Computed values

## (101̄) Rb₃NaTiO₄ surface in #14, top layer Na, then Rb
r²SCAN results
surface formation energy: 0.60 J/m^2

## (010) LaMn₄O(BO₃)₃ surface in #8, top layer O, then B, from the bulk band edges
r²SCAN+U results
valence band maximum below the vacuum level: 6.71 eV

## (101) RbNa₂NiO₂ surface in #139, top layer a half-occupied layer of Rb, then Na
r²SCAN results
remark: The ionisation energy lies outside the usual range, so it may be wrong
change in distance of the outermost Rb atoms from the slab midplane on relaxation: 0.06 angstrom

## silicon, S-N pair (S_Si–Nᵢ)
r²SCAN results
Eb (positive = bound) for S_Si¹⁺ + Nᵢ⁰ -> (S_Si–Nᵢ)¹⁺: 1.69 eV
Eb (positive = bound) for S_Si¹⁺ + Nᵢ¹⁻ -> (S_Si–Nᵢ)⁰: 1.52 eV

## Ag₂CdSiTe₄ in #121, substitutional In impurity at the Cd site (InCd)
DD-RSH-CAM results
(1+/0) defect level above the top of the valence band: 1.19 eV
donor ionization energy (1+/0): 0.13 eV
acceptor ionization energy (0/1-): 1.26 eV
(0/1-) defect level below the bottom of the conduction band: 0.06 eV

## (110) wurtzite-stannite Cu₂CdSiSe₄ surface, top layer CdSe, then CuSe, from the bulk band edges
HSE results
valence band maximum below the vacuum level: 5.38 eV

## CrTaS₄ in #10
r²SCAN+rVV10 results
E_form: -1.07 eV per atom

## cadmium germanium phosphide chalcopyrite, Cd vacancy hopping, ion charge: 2, path: the easiest
r²SCAN on a learned potential's paths results
Em: 0.96 eV

## (001) Sc₅Al surface in #65, top layer 3 Sc, then Sc₂Al
r²SCAN results
electron work function: 3.28 eV

## CdZn4Te4Se in Imm2, Zn vacancy, site 4d at 0 0.4 0.03, in the growth that favours it most
r²SCAN+rVV10 with HSE06 band edges results
remark: further charges may be stable
E_form (EF at midgap): 0.65 eV

## CaSc2O4 in Fd-3m, Sc vacancy
HSE results
(2-/3-) defect level above the top of the valence band: 1.57 eV
(2-/3-) defect level below the bottom of the conduction band: 4.00 eV

## (100) manganese(II) metaphosphate surface in #15, top layer O, then P, from the bulk band edges
HSE results
valence band maximum below the vacuum level: 8.16 eV

## ZnMnCrS4 in Imma, (011) surface, ending in half a plane of Cr over Zn
r²SCAN results
surface formation energy: 0.87 J/m^2

## Zn2P2S6 in C2/m, (001) surface, ending in 3 S over P, from the bulk band edges
r²SCAN+rVV10 results
valence band maximum below the vacuum level: 6.31 eV

## zinc-blende SiGe in #216, As-vacancy pair (AsSi–VSi), an ordered alloy
HSE results
remark: As_Si–v_Si(+1) can rearrange into a lower defect; at or just beyond a band edge in HSE06
(2+/1+) defect level above the top of the valence band: -0.10 eV
(2+/1+) defect level below the bottom of the conduction band: 1.19 eV

## Bi2(SO4)3 in C2/c, (100) surface, ending in O over O
r²SCAN results
change in distance of the outermost O atoms from the slab midplane on relaxation: -0.61 angstrom

## olivine-type magnesium thioaluminate, substitutional N impurity at the S site (NS), site 4c at 0.42 0.25 0.29, in the growth that favours it most
r²SCAN with HSE06 band edges results
remark: further charges may be stable
E_form (EF at midgap): 1.50 eV

## In₇GaO₁₂ in #15, substitutional Mg impurity at the Ga site (MgGa)
r²SCAN with HSE06 band edges results
remark: further charges may be stable
300 K emission peak width (FWHM) for capture of a CBM electron by the 0 charge state: 0.59 eV

## (100) NaBa₂OsO₆ surface in #225, top layer NaOsO₄, then O
r²SCAN results
electron work function: 4.82 eV

## (110) n = 2 Ruddlesden–Popper Sr₃Ti₂O₇ surface, top layer a half-occupied layer of O, then Sr₃Ti₂O₃
r²SCAN results
isotropic part of the surface stress tensor (positive for tension): 0.6 N/m

## Zr₅GeSb₃ in #193, one germanium and one antimony atom with their lattice sites swapped, charge: 0
r²SCAN results
close anti-site pair energy: 1.09 eV

## quartz (silicon dioxide) in #154, Mg-H pair (Mg_Si–Hᵢ)
r²SCAN results
Eb (positive = bound) for Mg_Si¹⁻ + Hᵢ¹⁺ -> (Mg_Si–Hᵢ)⁰: 2.38 eV
Eb (positive = bound) for Mg_Si²⁻ + Hᵢ¹⁺ -> (Mg_Si–Hᵢ)¹⁻: 3.45 eV

## (001) Ba₂In₃Sn surface in #8, top layer Ba, then In
r²SCAN results
electron work function: 2.43 eV

## MgSnP₂ in #122, Sn vacancy defect (VSn), in the growth that favours it most
r²SCAN with HSE06 band edges results
remark: further charges may be stable
defect formation energy of the -4 charge state for EF at the valence band edge: 11.14 eV

## (100) InGa₇O₁₂ surface in #2, top layer O, then Ga, O and Ga
r²SCAN results
surface formation energy: 1.52 J/m^2

## Cu2V1.5As0.5O7 in C2/c, random alloy
r²SCAN results
mixing energy per atom (ΔE_mix): -1.3 meV atom⁻¹
mixing enthalpy interaction parameter: -0.039 eV per shared site
total spin moment per atom: 0.00 μB/atom
mass density: 4.04 g/cm3
deviation from Vegard's law, (V − V_Vegard)/V_Vegard: 0.5 %

## (001) Ce₃CI₅ surface in #2, top layer I, then I and I
r²SCAN results
surface formation energy: 0.07 J/m^2

## (001) Tl₂CeP₂S₇ surface in #14, top layer S, then S and Tl, from the bulk band edges
r²SCAN+rVV10 results
conduction band minimum below the vacuum level: 4.19 eV

## Rb₂NaAl₆F₂₁ in #5
r²SCAN results
distance between the nearest aluminum and fluorine atoms: 1.74 angstrom
distance between the nearest sodium and fluorine atoms: 2.27 angstrom
distance between the nearest rubidium and fluorine atoms: 2.85 angstrom

## (001) Ba₂Si₅N₈ surface in #31, top layer Si, then BaN₂, from the bulk band edges
r²SCAN results
conduction band minimum below the vacuum level: -0.34 eV

## Cu₂MgSiTe₄ in #121, interstitial H (Hᵢ)
r²SCAN+rVV10 with HSE06 band edges results
(1+/1-) defect level above the top of the valence band: 0.48 eV
(1+/1-) defect level below the bottom of the conduction band: 1.08 eV

## gallium(III) arsenide, Cu-Si pair (CuGa–SiAs)
HSE results
remark: Cu_Ga–Si_As can rearrange into a lower defect
Eb (positive = bound) for Fermi level at the valence band maximum: 0.44 eV
Eb (positive = bound) for Fermi level in the middle of the gap: -0.25 eV
Eb (positive = bound) for Fermi level at the conduction band minimum: -0.95 eV
Eb (positive = bound) for neutral defects: 0.44 eV